First-principles data

With GGA-PBEsol, we obtain for Sr₂Lu₂Cu₂Se₃S₃ (Cm, monoclinic) (+1.5% uniaxial strain along [010]) a lowest optical-branch frequency at the BZ center (negative for an imaginary mode) of 49.37 1/cm.
Calculations on ZrPd₃Si₂ (zirconium palladium silicide) (P6/mmm, hexagonal) with GGA-PBEsol yield a lowest optical-branch frequency at the BZ center (negative for an imaginary mode) of -37.78 1/cm.
Calculations on Na4Au2PBi (Amm2) with GGA-PBEsol yield a lowest optical-branch frequency at the BZ center (negative for an imaginary mode) of 40.14 1/cm.
With GGA-PBEsol, we obtain for Y3OsZn2 (P4/mmm) a lowest optical-branch frequency at the BZ center (negative for an imaginary mode) of 75.85 1/cm.
With r²SCAN, we obtain for Ba₂N₂I (C2/c, monoclinic) a lowest optical-branch frequency at the BZ center (negative for an imaginary mode) of 54.82 1/cm.
Calculations on SnO (Pca21) (at 6 GPa) with rVV10 yield a lowest optical-branch frequency at the BZ center (negative for an imaginary mode) of 59.14 1/cm.
With HSE, we obtain for Zn₂ZrN₂ (zinc zirconium nitride) (P-3m1, trigonal) (on the lattice of Mg2ZrN2) a lowest optical-branch frequency at the BZ center (negative for an imaginary mode) of -36.21 1/cm.
With r²SCAN, we obtain for intermetallic PdAl₂ (Fm-3m, cubic) (+2.25% shear strain between [110] and [001]) a lowest optical-branch frequency at the BZ center (negative for an imaginary mode) of 237.5 1/cm.
Calculations on Hf₂Zr₂CN₃ (Cmmm, orthorhombic) with GGA-PBEsol yield a lowest optical-branch frequency at the BZ center (negative for an imaginary mode) of 116.1 1/cm, a λ of 0.526 and a conduction-electron mean free path at 300 K of 7.693 nm.
Calculations on HfSnSe4 (Cmmm) with GGA-PBEsol yield a lowest optical-branch frequency at the BZ center (negative for an imaginary mode) of -43.59 1/cm.
With GGA-PBEsol, we obtain for ZnGa₄As₄S (R3m, rhombohedral) a lowest optical-branch frequency at the BZ center (negative for an imaginary mode) of 42.29 1/cm.
With MACE-MPA-0 (machine-learned potential), we obtain for CdZnSi₂SbP₃ (P1, triclinic) (at 2 GPa) a lowest optical-branch frequency at the BZ center (negative for an imaginary mode) of 61.03 1/cm.